First-principles data

Ga$_6$LaSi in P4/mmm was studied in PET-MAD-S 1.6 (machine-learned potential), where its G$_{VRH}$ equals 27.46 GPa, its VRH-averaged elastic modulus E equals 73.15 GPa, its elastic stiffness c11 equals 103.7 GPa, its elastic stiffness c12 equals 60.97 GPa, its elastic stiffness c13 equals 50.80 GPa and its elastic stiffness c33 equals 120.9 GPa.

Within PET-MAD-S 1.6 (machine-learned potential), Hg3Zn2Te5 in R3m is found to have a G$_{VRH}$ of 15.76 GPa, a VRH-averaged elastic modulus E of 41.99 GPa, an elastic stiffness c11 of 64.85 GPa, an elastic stiffness c12 of 29.60 GPa, an elastic stiffness c13 of 27.17 GPa and an elastic stiffness c33 of 79.22 GPa.

Within EAM (force field), CoNiTa in Imma is found to have a G$_{VRH}$ of 70.88 GPa, a VRH-averaged elastic modulus E of 188.3 GPa, a highest phonon frequency at q = 0 for the cell used in the calculation of 420.4 cm⁻¹, a Voigt-Reuss-Hill Poisson ratio ν$_{VRH}$ of 0.328, a speed of sound (longitudinal, polycrystalline) of 4.641 km s⁻¹ and a transverse sound velocity v$_t$ of the polycrystalline aggregate of 2.347 km s⁻¹.

Within SOGGA11, FLi$_2$O$_2$Rh in P-3m1 is found to have a G$_{VRH}$ of 50.54 GPa, a VRH-averaged elastic modulus E of 132.3 GPa, an elastic stiffness c11 of 215.7 GPa, an elastic stiffness c12 of 103.9 GPa and an elastic stiffness c13 of 62.95 GPa.

AlNaS$_2$ in P-3m1 was studied in PET-OMat-S (machine-learned potential), where its G$_{VRH}$ equals 35.25 GPa, its VRH-averaged elastic modulus E equals 88.01 GPa, its elastic stiffness c11 equals 129.7 GPa, its elastic stiffness c12 equals 41.44 GPa, its elastic stiffness c13 equals 19.17 GPa and its elastic stiffness c33 equals 110.8 GPa.

Within PET-MAD-S 1.6 (machine-learned potential), ClFH$_4$Mg$_2$Rb$_2$ in I4/mmm is found to have a G$_{VRH}$ of 27.60 GPa, a VRH-averaged elastic modulus E of 67.06 GPa, a highest phonon frequency at q = 0 for the cell used in the calculation of 1018 cm⁻¹, a Voigt-Reuss-Hill Poisson ratio ν$_{VRH}$ of 0.215, a speed of sound (longitudinal, polycrystalline) of 5.152 km s⁻¹ and a transverse sound velocity v$_t$ of the polycrystalline aggregate of 3.104 km s⁻¹.

Within PET-MAD-S 1.6 (machine-learned potential), CdLaMg$_2$P$_3$ in P6$_3$/mmc is found to have a G$_{VRH}$ of 34.35 GPa, a VRH-averaged elastic modulus E of 86.28 GPa, an elastic stiffness c11 of 121.7 GPa, an elastic stiffness c12 of 44.26 GPa, an elastic stiffness c13 of 26.49 GPa and an elastic stiffness c33 of 98.75 GPa.

Within MACE-MPA-0 (machine-learned potential), Ir$_2$ScZr in Cmmm (remark: doubtful: it relaxed to a cell whose proportions differ from the given one's by over 8%) is found to have a G$_{VRH}$ of 37.87 GPa, a VRH-averaged elastic modulus E of 105.8 GPa, a Voigt-Reuss-Hill Poisson ratio ν$_{VRH}$ of 0.397, a speed of sound (longitudinal, polycrystalline) of 4.239 km s⁻¹, a transverse sound velocity v$_t$ of the polycrystalline aggregate of 1.754 km s⁻¹ and a Debye temperature (elastic) of 227.3 K.

ordered La$_2$P$_{0.5}$Sb$_{0.5}$Bi in P2/m was studied in PET-MAD-S 1.6 (machine-learned potential), where its G$_{VRH}$ equals 29.95 GPa, its VRH-averaged elastic modulus E equals 74.06 GPa, its Voigt-Reuss-Hill Poisson ratio ν$_{VRH}$ equals 0.236, its speed of sound (longitudinal, polycrystalline) equals 3.545 km s⁻¹, its transverse sound velocity v$_t$ of the polycrystalline aggregate equals 2.083 km s⁻¹ and its Debye temperature (elastic) equals 212.4 K.

Within PET-OMAD-S (machine-learned potential), AsBiNbTa in Pmm2 is found to have a G$_{VRH}$ of 62.47 GPa, a VRH-averaged elastic modulus E of 163.2 GPa, a Voigt-Reuss-Hill Poisson ratio ν$_{VRH}$ of 0.306, a speed of sound (longitudinal, polycrystalline) of 4.376 km s⁻¹, a transverse sound velocity v$_t$ of the polycrystalline aggregate of 2.312 km s⁻¹ and a Debye temperature (elastic) of 284.4 K.

Within DFT-HSE06, AgAlIrNb in F-43m is found to have a G$_{VRH}$ of 24.70 GPa, a VRH-averaged elastic modulus E of 71.22 GPa, an elastic stiffness c11 of 209.0 GPa, an elastic stiffness c12 of 201.7 GPa, an elastic stiffness c44 of 65.78 GPa and a Voigt-Reuss-Hill Poisson ratio ν$_{VRH}$ of 0.442.

Cd$_3$Rh$_4$Ti in P4/mmm was studied in PET-OMat-S (machine-learned potential), where its G$_{VRH}$ equals 53.59 GPa, its VRH-averaged elastic modulus E equals 143.4 GPa, its elastic stiffness c11 equals 233.5 GPa, its elastic stiffness c12 equals 83.55 GPa, its elastic stiffness c13 equals 127.9 GPa and its elastic stiffness c33 equals 185.1 GPa.

Within DFT-PBEsol, Ga2SSe2 in Imm2 is found to have a G$_{VRH}$ of 21.55 GPa, a VRH-averaged elastic modulus E of 53.01 GPa, a Voigt-Reuss-Hill Poisson ratio ν$_{VRH}$ of 0.230, a speed of sound (longitudinal, polycrystalline) of 3.627 km s⁻¹ and a transverse sound velocity v$_t$ of the polycrystalline aggregate of 2.148 km s⁻¹.

K3RbGe2As4 in Cm was studied in PET-MAD-S 1.6 (machine-learned potential), where its G$_{VRH}$ equals 10.52 GPa, its VRH-averaged elastic modulus E equals 27.12 GPa, its highest phonon frequency at q = 0 for the cell used in the calculation equals 271.1 cm⁻¹, its formation energy referenced to the Ibam phases of Rb$_2$GeAs$_2$ and K$_2$GeAs$_2$ equals 2.452 meV/atom, its Voigt-Reuss-Hill Poisson ratio ν$_{VRH}$ equals 0.288 and its speed of sound (longitudinal, polycrystalline) equals 3.234 km s⁻¹.

Within PET-OMAD-S (machine-learned potential), CaLuS2 in P4/mmm is found to have a G$_{VRH}$ of 36.58 GPa, a VRH-averaged elastic modulus E of 94.22 GPa, an elastic stiffness c11 of 116.2 GPa, an elastic stiffness c12 of 89.04 GPa, an elastic stiffness c13 of 21.61 GPa and an elastic stiffness c33 of 169.7 GPa.

Al$_2$AsInP$_2$ in P3m1 was studied in PET-MAD-S 1.6+D3(BJ) (machine-learned potential), where its G$_{VRH}$ equals 38.17 GPa, its VRH-averaged elastic modulus E equals 97.32 GPa, its elastic stiffness c11 equals 130.2 GPa, its elastic stiffness c12 equals 47.22 GPa, its elastic stiffness c13 equals 37.03 GPa and its elastic stiffness c33 equals 145.0 GPa.

Within MACE-MPA-0 (machine-learned potential), CrNi5 in P4/mmm is found to have a G$_{VRH}$ of 94.92 GPa, a VRH-averaged elastic modulus E of 247.8 GPa, an elastic stiffness c11 of 369.6 GPa, an elastic stiffness c12 of 92.09 GPa, an elastic stiffness c13 of 165.8 GPa and an elastic stiffness c33 of 323.2 GPa.

Hf3S4Se2 in P3m1 was studied in MACE-MPA-0+D3(BJ) (machine-learned potential), where its G$_{VRH}$ equals 24.66 GPa, its VRH-averaged elastic modulus E equals 61.09 GPa, its elastic stiffness c11 equals 138.2 GPa, its elastic stiffness c12 equals 25.45 GPa, its elastic stiffness c13 equals 8.23 GPa and its elastic stiffness c33 equals 45.08 GPa.

YPd5Sb in P4/mmm was studied in SevenNet-0 (machine-learned potential), where its G$_{VRH}$ equals 26.76 GPa, its VRH-averaged elastic modulus E equals 75.15 GPa, its elastic stiffness c11 equals 149.6 GPa, its elastic stiffness c12 equals 116.0 GPa, its elastic stiffness c13 equals 121.0 GPa and its elastic stiffness c33 equals 163.3 GPa.

Within DFT-PBEsol, ordered Cs$_{0.5}$Rb$_{0.5}$H$_2$P in Pm is found to have a G$_{VRH}$ of 5.14 GPa, a VRH-averaged elastic modulus E of 13.27 GPa, a Voigt-Reuss-Hill Poisson ratio ν$_{VRH}$ of 0.292, a speed of sound (longitudinal, polycrystalline) of 2.641 km s⁻¹ and a transverse sound velocity v$_t$ of the polycrystalline aggregate of 1.431 km s⁻¹.

Pd$_4$SrZn in Cmmm was studied in SevenNet-l3i5 (machine-learned potential), where its G$_{VRH}$ equals 35.45 GPa, its VRH-averaged elastic modulus E equals 94.95 GPa, its highest phonon frequency at q = 0 for the cell used in the calculation equals 224.0 cm⁻¹, its Voigt-Reuss-Hill Poisson ratio ν$_{VRH}$ equals 0.339, its speed of sound (longitudinal, polycrystalline) equals 4.147 km s⁻¹ and its transverse sound velocity v$_t$ of the polycrystalline aggregate equals 2.045 km s⁻¹.

CsLiO$_2$Zn in P3m1 was studied in PET-OMAD-S (machine-learned potential), where its G$_{VRH}$ equals 37.67 GPa, its VRH-averaged elastic modulus E equals 95.94 GPa, its elastic stiffness c11 equals 127.5 GPa, its elastic stiffness c12 equals 43.07 GPa, its elastic stiffness c13 equals 38.31 GPa and its elastic stiffness c33 equals 140.9 GPa.

B7N4P3 in I-4m2 was studied in DFT-PBEsol, where its G$_{VRH}$ equals 227.8 GPa, its VRH-averaged elastic modulus E equals 526.2 GPa, its elastic stiffness c11 equals 563.8 GPa, its elastic stiffness c12 equals 58.82 GPa and its elastic stiffness c13 equals 132.8 GPa.

Within PET-MAD-S 1.6 (machine-learned potential), Mo$_9$Ti$_2$V in Immm is found to have a G$_{VRH}$ of 75.32 GPa, a VRH-averaged elastic modulus E of 197.6 GPa, a highest phonon frequency at q = 0 for the cell used in the calculation of 273.9 cm⁻¹, a formation energy referenced to the Fm-3m phases of VMo$_3$ and TiMo$_3$ of -2.410 meV/atom, a Voigt-Reuss-Hill Poisson ratio ν$_{VRH}$ of 0.312 and a speed of sound (longitudinal, polycrystalline) of 5.519 km s⁻¹.

SrCaSn3O8 in Cm was studied in MACE-MPA-0 (machine-learned potential), where its G$_{VRH}$ equals 43.12 GPa, its VRH-averaged elastic modulus E equals 113.4 GPa, its highest phonon frequency at q = 0 for the cell used in the calculation equals 577.5 cm⁻¹, its formation energy referenced to the C2/m phases of Ca$_2$Sn$_3$O$_8$ and Sr$_2$Sn$_3$O$_8$ equals 4.167 meV/atom, its Voigt-Reuss-Hill Poisson ratio ν$_{VRH}$ equals 0.315 and its speed of sound (longitudinal, polycrystalline) equals 5.522 km s⁻¹.

Within MACE-MPA-0 (machine-learned potential), O$_3$SrTa in P4/mbm is found to have a G$_{VRH}$ of 67.38 GPa, a VRH-averaged elastic modulus E of 178.6 GPa, an elastic stiffness c11 of 232.3 GPa, an elastic stiffness c12 of 135.4 GPa, an elastic stiffness c13 of 116.4 GPa and an elastic stiffness c33 of 343.6 GPa.

Na5Ge2 in R-3m was studied in SevenNet-0 (machine-learned potential), where its G$_{VRH}$ equals 4.80 GPa, its VRH-averaged elastic modulus E equals 13.13 GPa, its elastic stiffness c11 equals 30.77 GPa, its elastic stiffness c12 equals 14.30 GPa, its elastic stiffness c13 equals 8.99 GPa and its elastic stiffness c33 equals 24.17 GPa.

ordered Mg$_{0.25}$Hg$_{0.25}$Zn$_{0.5}$Se in I-42m was studied in PET-OMat-S+D3(BJ) (machine-learned potential), where its G$_{VRH}$ equals 19.53 GPa, its VRH-averaged elastic modulus E equals 52.34 GPa, its elastic stiffness c11 equals 68.23 GPa, its elastic stiffness c12 equals 46.47 GPa, its elastic stiffness c13 equals 47.14 GPa and its elastic stiffness c33 equals 74.36 GPa.

Ta3VMo2 in P4/mmm was studied in MACE-MPA-0 (machine-learned potential), where its G$_{VRH}$ equals 64.85 GPa, its VRH-averaged elastic modulus E equals 178.2 GPa, its elastic stiffness c11 equals 403.2 GPa, its elastic stiffness c12 equals 148.4 GPa, its elastic stiffness c13 equals 155.2 GPa and its elastic stiffness c33 equals 395.5 GPa.

Within PET-OMAD-S (machine-learned potential), C$_4$SiTa$_2$Ti in P3m1 is found to have a G$_{VRH}$ of 77.00 GPa, a VRH-averaged elastic modulus E of 204.2 GPa, an elastic stiffness c11 of 308.8 GPa, an elastic stiffness c12 of 133.6 GPa, an elastic stiffness c13 of 134.9 GPa and an elastic stiffness c33 of 338.7 GPa.

Within EAM (force field), PtAg5 in P-6m2 is found to have a G$_{VRH}$ of 37.96 GPa, a VRH-averaged elastic modulus E of 103.2 GPa, an elastic stiffness c11 of 193.2 GPa, an elastic stiffness c12 of 110.5 GPa, an elastic stiffness c13 of 74.11 GPa and an elastic stiffness c33 of 195.1 GPa.

ordered Al$_2$Sb$_{0.5}$P$_{0.5}$Bi in I-4 was studied in MACE-MPA-0 (machine-learned potential), where its G$_{VRH}$ equals 22.32 GPa, its VRH-averaged elastic modulus E equals 58.74 GPa, its elastic stiffness c11 equals 72.43 GPa, its elastic stiffness c12 equals 41.62 GPa, its elastic stiffness c13 equals 43.72 GPa and its elastic stiffness c33 equals 76.19 GPa.